DFT results

vdW-DF-cx gives a Sb-on-Zn substitution (Sb_Zn) (site 1 of 3) in CdHgSe8Zn6 (P-42m) (16.7% Sb) a net spin moment of the cell of 0.949 μB and a largest spin moment on one atom of 0.504 μB.

DFT-r2SCAN gives the (110) surface of Rb2CoO3 (Cmce) (7.8 Å film) (remark: not the ground state; doubtful: the cells may be in different spin or electronic states, so their differences needn't come from the stated change) a surface energy of 0.46 J/m2.

PET-OMAD-S (machine-learned potential) predicts that Mg2RuGa (P63/mmc) has a shear modulus (Hill average) of 38.23 GPa, a Young's modulus (Hill average) of 100.3 GPa, an elastic constant C11 of 162.4 GPa, an elastic constant C12 of 95.93 GPa, an elastic constant C13 of 53.78 GPa and an elastic constant C33 of 107.5 GPa.

GW (G₀W₀@PBEsol) gives O6PtSr3Zn (R-3c) a calculated widest gap near the Fermi level of 3.955 eV and a calculated gap between filled and empty levels of 3.955 eV.

HISS gives a sheet of NbMoS2Se2 (C2/m) (2 layers) a calculated band gap of 0.00 eV.

DFT-r2SCAN gives SrCd6ZnAg3 (Amm2) a volume of 22.0 Å³/atom.

vdW-DF3-opt2 gives MgCdZn2Te4 (R3m) a calculated widest gap near the Fermi level of 0.781 eV and a calculated gap between filled and empty levels of 0.781 eV.

MGGAC gives a Sn-on-Nb substitution (Sn_Nb) in NbTa4W5 (P4/mmm) (1 in 4) a density of states within about 0.4 eV of the Fermi level of 0.732 states/eV per atom.

r²SCAN+SOC gives a neutral H interstitial defect (H_i) in Rh2RuTa (P4/mmm) (32-atom cell) a density of states within about 0.4 eV of the Fermi level of 0.677 states/eV per atom.

mBEEF gives a neutral Cd vacancy (site 2 of 2) in Cd2HgS3 (P63mc) (36-atom cell, from the pure elements) (remark: doubtful: it includes the strain energy of another functional's geometry) a defect formation energy of 4.27 eV.

r²SCAN+SOC gives MoN3Y (Ama2) (remark: doubtful: it includes the strain energy of another functional's geometry) an energy of formation of -1.09 eV/atom.

PET-OMat-S+D3(BJ) (machine-learned potential) gives a neutral Sb-on-Cd antisite in Ca2CdSbBi (Cmc21) (30-atom cell, from the pure elements) a defect formation energy of 1.36 eV.